Simulation summary

formula, method, remark, amorphous limit of thermal conductivity (Cahill–Pohl) at 300 K [W m-1 K-1], Cahill-Pohl minimum thermal conductivity at high temperature [W m-1 K-1], longitudinal wave velocity [km/s], transverse elastic wave velocity [km/s]
glassy S₃₅Si₃₃Ge₃₂, r2SCAN+rVV10, a learned potential made the glass; its conductivities tend to be high, 0.62, 0.66, 4.48, 2.63
amorphous Ta50Ti42Nb8 oxide, r2SCAN+rVV10, a learned potential made the glass, 0.88, 0.96, 4.66, 2.47
glassy Al₀.₇Zr₀.₂₄Si₀.₀₆O₀.₆₆N₀.₆₆, r2SCAN+rVV10, a learned potential made the glass, 1.4, 1.8, 7.72, 4.29
glassy Te₈₁Se₁₄Ge₅, r2SCAN+rVV10, a learned potential made the glass; its conductivities tend to be high, 0.23, 0.23, 2.15, 1.13
"glassy HfO₂-Al₂O₃-ZrO₂ (22.2 mol% ZrO₂ and 11.1 mol% Al₂O₃, balance HfO₂)", r2SCAN+rVV10, a learned potential made the glass, 1.0, 1.2, 5.35, 2.73
"glassy HfO₂-Lu₂O₃-ZrO₂ (37.3 mol% ZrO₂ and 20.5 mol% Lu₂O₃, balance HfO₂)", r2SCAN+rVV10, a learned potential made the glass, 0.93, 1.0, 4.98, 2.64
glassy Te₆₃Ge₁₃Sn₁₃Si₁₁, r2SCAN+rVV10, a learned potential made the glass; its conductivities tend to be high, 0.25, 0.25, 2.32, 1.23
glassy Si₀.₂₄B₀.₆₇N₀.₀₉ (density 2.292 g/cm³), r2SCAN+rVV10, a learned potential made the glass, 1.6, 2.4, 9.74, 5.88
glassy S₃₇Sb₃₃Ge₃₀, r2SCAN+rVV10, a learned potential made the glass; its conductivities tend to be high, 0.38, 0.39, 2.96, 1.65
glassy Si₀.₇₂N₀.₀₅H₀.₂₃ (density 2.195 g/cm³), r2SCAN+rVV10, a learned potential made the glass, 1.1, 1.3, 7.03, 4.04
glassy Se₇₀Ge₂₅Ga₅, r2SCAN+rVV10, a learned potential made the glass; its conductivities tend to be high, 0.26, 0.26, 2.19, 1.18
amorphous As38Se37Te25, r2SCAN+rVV10, a learned potential made the glass; its conductivities tend to be high, 0.25, 0.25, 2.17, 1.13
amorphous Zn42Ge30W20In8 oxide, r2SCAN+rVV10, a learned potential made the glass, 0.76, 0.81, 3.96, 2.14
glassy S₅₈Ge₂₂In₁₄Se₆, r2SCAN+rVV10, a learned potential made the glass; its conductivities tend to be high, 0.40, 0.42, 3.11, 1.73
"glassy SiO₂-B₂O₃-P₂O₅-ZnO (15.1 mol% B₂O₃, 10.7 mol% P₂O₅ and 8.8 mol% ZnO, balance SiO₂)", r2SCAN+rVV10, a learned potential made the glass, 0.92, 1.0, 4.93, 2.90
amorphous Al58B23Si19 oxide, r2SCAN+rVV10, a learned potential made the glass, 1.2, 1.5, 6.70, 3.78